Task: estimate the DFT (PBE) result for neutral Vac_Rb in hexagonal Cl3NiRb (No. 194) (30-atom cell, chemical potentials of the pure elements).
Answer: formation energy 3.98 eV

Q: What does PET-OMAD-S+D3(BJ) (machine-learned potential) give for rhombohedral Al3N4Y (No. 166)?
A: The atomic volume is 9.5 Å³ per atom.

Task: estimate the DFT (PBE) result for Sc3AlO6 (R3).
Answer: density 3.881 g/cm3, average nearest-neighbor distance 1.991 angstrom, cell length a 5.231 angstrom, c 13.96 angstrom and mean Sc–neighbor distance (6 nearest neighbors) 2.137 angstrom

Q: What does WC give for the (100) facet of MoSi2-type PdZr2 (No. 139) (slab thickness = 6.6 Å)?
A: The density of electronic states g(E) within roughly 0.2 eV on either side of the Fermi level is 1.040 states/eV per atom.

Task: estimate the PBE+D3(BJ) result for an atomically thin sheet of rhombohedral STeW (No. 160) (1-layer-thick film).
Answer: average nearest-neighbor distance 2.526 angstrom, thickness between the outermost atoms 3.408 angstrom and cell length a 3.329 angstrom

Q: What does HSE06@PBE give for the (100) facet of orthorhombic MgS5Zn4 (No. 44) (slab thickness = 5.7 Å)?
A: The computed minimum vertical band gap is 3.735 eV.

Q: What does DFT (PBEsol) give for orthorhombic AsBiCl8Tl2 (No. 71)?
A: The mean As–neighbor distance (6 nearest neighbors) is 2.508 angstrom.

Task: estimate the DFT (PBEsol) result for a neutral Si-on-Sn antisite in SnSi2C3 (P3m1) (54-atom cell).
Answer: mean outward NN displacement Δr around the defect -0.187 angstrom and maximum displacement of a host atom from its unrelaxed position 0.205 angstrom